First-principles data

When TaCu3 intermetallic (Pmmn) is calculated with hybrid DFT (HSE06), the near-Fermi-level density of states (DOS, window half-width ≈ 0.4 eV) is 0.225 states/eV per atom.

When Cr6C5 (chromium carbide) (C2/m) is calculated with hybrid DFT (HSE06), the near-Fermi-level density of states (DOS, window half-width ≈ 0.4 eV) is 0.562 states/eV per atom.

We ran DFT (PBEsol) on Ir8Li3CuGe4 (iridium lithium copper germanide) (I4/mmm) and found that its near-Fermi-level density of states (DOS, window half-width ≈ 0.4 eV) is 0.324 states/eV per atom, its G_H is 92.45 GPa, its polycrystalline Young's modulus (Hill) is 241.2 GPa, its second-order elastic constant C11 is 350.7 GPa, its second-order elastic constant C12 is 162.1 GPa and its second-order elastic constant C13 is 125.0 GPa.

When LaYMnRh2 intermetallic (Pmmn) is calculated with DFT (r2SCAN), the near-Fermi-level density of states (DOS, window half-width ≈ 0.4 eV) is 0.666 states/eV per atom, the near-E_F spin polarization is -15.79 %, the highest spin magnetic moment among all atomic sites is 4.021 Bohr magnetons and the ΔE vs. Pmmm order is -6.945 meV atom⁻¹.